| Crystal | Case | Method | Remark | Quadrupole coupling C_Q of ¹¹⁵In [MHz] | Field-gradient asymmetry η |
|---|---|---|---|---|---|
| amorphous multicomponent oxide with In, Ga and Zn cations in a mole ratio of 3:2:1 | In atom (bonded to 5 O at 2.07 to 2.30 Å) (the 3rd highest in coupling of 3 such), pristine, quenched model 3 | r2SCAN meta-GGA | such values missed their lab check, which had only other elements; a learned potential made the glass | -269 | 0.68 |